First-principles data

DFT-r2SCAN gives the Cl–vacancy complex (ClO–VZr) in monoclinic zirconia (q = -3, 3-fold coordinated O site, host O–Zr bond lengths 2.05–2.16 Å) (remark: such values missed their lab check) an O 1s binding energy shift relative to defect-free bulk in the initial-state approximation (single atom 2.4 Å from the defect centre) of -1.19 eV, an O 1s binding energy shift relative to defect-free bulk in the initial-state approximation (single atom 2.5 Å from the defect centre) of -1.04 eV, an O 1s binding energy shift relative to defect-free bulk in the initial-state approximation (single atom 2.6 Å from the defect centre) of -1.07 eV, an O 1s binding energy shift relative to defect-free bulk in the initial-state approximation (single atom 2.7 Å from the defect centre) of -1.17 eV, an O 1s binding energy shift relative to defect-free bulk in the initial-state approximation (single atom 2.9 Å from the defect centre) of -1.10 eV and an O 1s binding energy shift relative to defect-free bulk in the initial-state approximation (single atom 3.2 Å from the defect centre) of -0.98 eV.
DFT-r2SCAN predicts that Mg on Zn's site next to W on In's site in InGaZnO4 (P2/m) (Ga and Zn ordered in rows, charge +3, on the In site with 6 O at 2.15 to 2.21 Å) (remark: such values missed their lab check) has an O 1s binding energy shift relative to defect-free bulk in the initial-state approximation (single atom 0.8 Å from the defect centre) of 1.72 eV, an O 1s binding energy shift relative to defect-free bulk in the initial-state approximation (single atom 2.1 Å from the defect centre) of 0.57 eV, an initial-state ΔE_B(O 1s), defective minus perfect crystal, for a single atom 2.4 Å from the defect centre (lower signed value of 2 site types there) of 1.20 eV, an initial-state O 1s core-level shift (CLS, binding-energy scale) from pristine bulk for one atom in the shell 2.4 Å from the defect center, higher in value of the shell's 2 site classes of 1.42 eV, an O 1s binding energy shift relative to defect-free bulk in the initial-state approximation (single atom 2.9 Å from the defect centre) of 0.51 eV and an initial-state ΔE_B(O 1s), defective minus perfect crystal, for a single atom 3.0 Å from the defect centre (lower signed value of 2 site types there) of 1.59 eV.
DFT-r2SCAN predicts that the N–vacancy complex (NO–VO) in alpha-alumina (R3̄c, #167) (q = +1) (remark: such values missed their lab check) has an O 1s binding energy shift relative to defect-free bulk in the initial-state approximation (single atom 3.4 Å from the defect centre) of 0.73 eV, an O 1s binding energy shift relative to defect-free bulk in the initial-state approximation (single atom 3.5 Å from the defect centre) of 0.77 eV, an initial-state ΔE_B(O 1s), defective minus perfect crystal, for a single atom 3.6 Å from the defect centre (lower signed value of 2 site types there) of 0.21 eV, an initial-state O 1s core-level shift (CLS, binding-energy scale) from pristine bulk for one atom in the shell 3.6 Å from the defect center, higher in value of the shell's 2 site classes of 0.62 eV, an O 1s binding energy shift relative to defect-free bulk in the initial-state approximation (single atom 4.0 Å from the defect centre) of 0.64 eV and an O 1s binding energy shift relative to defect-free bulk in the initial-state approximation (single atom 4.8 Å from the defect centre) of 0.66 eV.
DFT-r2SCAN gives the Al–Sn complex (AlHf–SnHf) in monoclinic hafnium oxide (q = -3) (remark: such values missed their lab check) an O 1s binding energy shift relative to defect-free bulk in the initial-state approximation (single atom 0.9 Å from the defect centre) of -1.14 eV, an O 1s binding energy shift relative to defect-free bulk in the initial-state approximation (single atom 2.1 Å from the defect centre) of -0.67 eV, an O 1s binding energy shift relative to defect-free bulk in the initial-state approximation (single atom 2.3 Å from the defect centre) of -0.74 eV, an O 1s binding energy shift relative to defect-free bulk in the initial-state approximation (single atom 2.7 Å from the defect centre) of -0.97 eV, an O 1s binding energy shift relative to defect-free bulk in the initial-state approximation (single atom 3.1 Å from the defect centre) of -0.83 eV and an O 1s BE shift vs. the defect-free crystal in the initial-state approximation (single atom 3.2 Å from the defect centre, 3rd highest in value of 3 environments at this distance) of -0.84 eV.
DFT-r2SCAN predicts that a substitutional Ru impurity at the Zn site (RuZn) in B4 zinc oxide (q = +2) (remark: such values missed their lab check) has a mean initial-state O 1s binding energy shift of 3 atoms at 1.9 Å from the defect centre, relative to the pristine crystal of 1.98 eV, an O 1s binding energy shift relative to defect-free bulk in the initial-state approximation (single atom 2.1 Å from the defect centre) of 1.11 eV and an O 1s binding energy shift relative to defect-free bulk in the initial-state approximation (single atom 2.2 Å from the defect centre) of 1.08 eV.
DFT-r2SCAN predicts that a substitutional Mg impurity at the Ti site (MgTi) in anatase titanium dioxide (I4₁/amd, #141) (q = 0) (remark: such values missed their lab check; metastable, as the same atoms form a lower defect) has an O 1s binding energy shift relative to defect-free bulk in the initial-state approximation (single atom 1.9 Å from the defect centre) of -0.44 eV, an average initial-state O 1s core-level shift (CLS, binding-energy scale) from pristine bulk for 2 atoms in the shell 2.0 Å from the defect center, lower in value of the shell's 2 environments of -0.39 eV, an initial-state O 1s core-level shift (CLS, binding-energy scale) from pristine bulk for one atom in the shell 2.0 Å from the defect center, higher in value of the shell's 2 site classes of -0.21 eV, an O 1s binding energy shift relative to defect-free bulk in the initial-state approximation (single atom 2.1 Å from the defect centre) of -0.43 eV, an O 1s binding energy shift relative to defect-free bulk in the initial-state approximation (single atom 2.5 Å from the defect centre) of 2.16 eV and a mean initial-state O 1s binding energy shift of 2 atoms at 3.8 Å from the defect centre, relative to the pristine crystal of 0.00 eV.
DFT-r2SCAN gives F on O's site next to P on Si's site in alpha-quartz SiO2 (P3221) (charge -2) (remark: such values missed their lab check) an initial-state O 1s core-level shift (CLS, binding-energy scale) from pristine bulk for one atom in the shell 3.7 Å from the defect center, higher in value of the shell's 2 site classes of -1.23 eV, an O 1s binding energy shift relative to defect-free bulk in the initial-state approximation (single atom 3.8 Å from the defect centre) of -1.99 eV, an O 1s binding energy shift relative to defect-free bulk in the initial-state approximation (single atom 4.0 Å from the defect centre) of -2.27 eV, an O 1s binding energy shift relative to defect-free bulk in the initial-state approximation (single atom 4.5 Å from the defect centre) of -2.46 eV, an O 1s binding energy shift relative to defect-free bulk in the initial-state approximation (single atom 4.7 Å from the defect centre) of -1.91 eV and an O 1s binding energy shift relative to defect-free bulk in the initial-state approximation (single atom 5.7 Å from the defect centre) of -2.32 eV.
DFT-r2SCAN gives Hg on In's site in bixbyite In2O3 (Ia-3) (charge -1, on the In site with 6 O at 2.13 to 2.23 Å) (remark: such values missed their lab check) a mean initial-state O 1s binding energy shift of 2 atoms at 2.2 Å from the defect centre, relative to the pristine crystal of -0.46 eV, an average initial-state O 1s core-level shift (CLS, binding-energy scale) from pristine bulk for 2 atoms in the shell 2.4 Å from the defect center, lower in value of the shell's 2 environments of -0.60 eV and an oxygen 1s initial-state chemical shift in binding energy, referenced to the perfect lattice and averaged over the 2 atoms in the higher-valued of 2 distinct sets lying 2.4 Å from the centre of the defect of -0.51 eV.
DFT-r2SCAN gives the Zn–H complex (Zn_{Sn}–Hᵢ) in rutile tin dioxide (q = -1) (remark: such values missed their lab check) an initial-state O 1s core-level shift (CLS, binding-energy scale) from pristine bulk for one atom in the shell 3.0 Å from the defect center, higher in value of the shell's 2 site classes of -0.27 eV, an O 1s binding energy shift relative to defect-free bulk in the initial-state approximation (single atom 3.1 Å from the defect centre) of -0.30 eV, an O 1s binding energy shift relative to defect-free bulk in the initial-state approximation (single atom 3.4 Å from the defect centre) of -0.26 eV and an O 1s binding energy shift relative to defect-free bulk in the initial-state approximation (single atom 4.0 Å from the defect centre) of -0.25 eV.
DFT-r2SCAN predicts that F on O's site next to N on O's site in HfZrO4 (Pc) (polar orthorhombic phase, Hf and Zr in alternate (001) planes, charge +2, on the O site with 2 Hf at 2.04 to 2.13 Å and 1 Zr at 2.17 Å and the O site with 2 Zr at 2.04 to 2.16 Å and 1 Hf at 2.13 Å) (remark: such values missed their lab check) has an O 1s binding energy shift relative to defect-free bulk in the initial-state approximation (single atom 1.8 Å from the defect centre) of 2.18 eV, an O 1s binding energy shift relative to defect-free bulk in the initial-state approximation (single atom 2.5 Å from the defect centre) of 0.56 eV, an O 1s binding energy shift relative to defect-free bulk in the initial-state approximation (single atom 2.6 Å from the defect centre) of 0.31 eV, an O 1s binding energy shift relative to defect-free bulk in the initial-state approximation (single atom 2.7 Å from the defect centre) of 0.40 eV, an initial-state ΔE_B(O 1s), defective minus perfect crystal, for a single atom 3.2 Å from the defect centre (lower signed value of 2 site types there) of 0.44 eV and an initial-state O 1s core-level shift (CLS, binding-energy scale) from pristine bulk for one atom in the shell 3.2 Å from the defect center, higher in value of the shell's 2 site classes of 0.51 eV.
DFT-r2SCAN predicts that C on O's site next to interstitial H in beta-Ga2O3 (C2/m) (charge -1, on the O site with 3 Ga at 1.84 to 1.94 Å) (remark: such values missed their lab check) has a mean initial-state O 1s binding energy shift of 2 atoms at 2.6 Å from the defect centre, relative to the pristine crystal of -0.34 eV, a mean initial-state O 1s binding energy shift of 2 atoms at 2.7 Å from the defect centre, relative to the pristine crystal of -0.56 eV, an O 1s binding energy shift relative to defect-free bulk in the initial-state approximation (single atom 3.0 Å from the defect centre) of -0.86 eV, an O 1s binding energy shift relative to defect-free bulk in the initial-state approximation (single atom 3.2 Å from the defect centre) of -0.48 eV, an O 1s binding energy shift relative to defect-free bulk in the initial-state approximation (single atom 3.3 Å from the defect centre) of -0.28 eV and an O 1s binding energy shift relative to defect-free bulk in the initial-state approximation (single atom 3.4 Å from the defect centre) of -0.48 eV.
DFT-r2SCAN gives Ti on Mg's site in MgO (Fm-3m) (charge +2) (remark: such values missed their lab check) a mean initial-state O 1s binding energy shift of 6 atoms at 2.0 Å from the defect centre, relative to the pristine crystal of 1.84 eV.